We ran HSE06-D3(BJ) on r²SCAN+rVV10 geometries on a bilayer of GaSe-type GaInS2 (S-In-Ga-S from the bottom) on PtSe2 in AbC CaaC stacking (sites lettered from the bottom, anions in capitals, strained to a common lattice) (remark: not checked against measurements; sensitive to the layer spacing, which this method didn't relax) and found that its energy relative to AbC AbbA stacking is 130.96 meV per unit cell. We ran optB86b-vdW on a parallel bilayer of GaSe-type AlSe on SnS2 in AbC CaaC stacking (sites lettered from the bottom, anions in capitals, strained to a common lattice) (remark: not checked against measurements; sensitive to the choice of valence shells) and found that its energy relative to AbC AbbA stacking is 76.95 meV per unit cell and its van der Waals gap (distance between facing atomic planes) is 3.759 Å. We ran r²SCAN+rVV10 on a bilayer of GaSe-type GaInS2 (S-In-Ga-S from the bottom) on SnSe2 with its upper layer shifted 7/12 of the cell's long diagonal from AbC CaaC stacking (sites lettered from the bottom, anions in capitals, strained to a common lattice, AbC AbbA is at 1/3) (remark: not checked against measurements) and found that its energy relative to AbC AbbA stacking is 8.67 meV per unit cell, its van der Waals gap (distance between facing atomic planes) is 3.202 Å and its potential step ΔV (upper minus lower vacuum) is 325.4 mV. We ran r²SCAN+rVV10 on a bilayer of GaSe-type Ga2SeTe (Se-Ga-Ga-Te from the bottom) on ZrSe2 with its upper layer shifted 5/12 of the cell's long diagonal from AbC CaaC stacking (sites lettered from the bottom, anions in capitals, strained to a common lattice, AbC AbbA is at 1/3) (remark: not checked against measurements) and found that its energy relative to AbC AbbA stacking is 12.14 meV per unit cell, its van der Waals gap (distance between facing atomic planes) is 3.215 Å and its potential step ΔV (upper minus lower vacuum) is 389.4 mV.